First-principles data

Crystal & Space group & System & Method & Average volume per atom [A^3/atom] \\
\hline
Ag$_3$P & Pmm2, orthorhombic & - & PBEsol & 16.3 \\
SnSi7 & R3 & -4.5% biaxial strain in the (11-20) plane & PBEsol & 18.1 \\
Zn$_3$Cd$_2$Eu$_5$ & P4/mmm, tetragonal & - & PBE+U & 29.8 \\
Sn$_3$Se$_4$Te$_2$ & C2/m, monoclinic & 1.5 GPa & PET-OMat-S (machine-learned potential) & 27.5 \\